1. Hf₃SeS₄Te, nanosheet: r2SCAN meta-GGA (remark: doubtful: it includes the strain energy of another functional's geometry) mixing energy relative to isostructural Hf₃Se₅Te and Hf₃S₅Te sheets -0.779 meV atom⁻¹